Simulation summary

Crystal, Method, Al-Cl separation at the saddle point for the dissociating bond [Å], "abs(ν_imag) at the TS, rigid slab [cm-1]", Bader charge on the adsorbate in the transition state (net) [e], ZPE(TS) − ZPE(reactant state) [eV]
AlH3Cl* → AlH3* + Cl* on θ-CuAl2(101) (Al/Cu-terminated), rev-vdW-DF2, 3.05, 59, -0.89, -0.01